First-principles data

Formula & Space group & Theory & Calculated electronic band gap [eV] & observed \\
\hline
ZnSnP2 & P-4m2 & HSE06 & 1.32 & ZnSnP2 (I-42d): band gap 1.66 eV \\
IrP2O6 & C2/c & HSE06 & 3.37 & - \\
PbLa2O4 & Fd-3m & HSE06 & 3.81 & - \\
Fe4Co3 & R-3m & r2SCAN & 0.00 & - \\